TaVMn2Co4 (P4/mmm); MACE-MPA-0 (machine-learned potential); energy of mixing ΔE_mix (reference states: TaMnCo₂ and VMnCo₂, both in space group Fm-3m) 10.85 meV per atom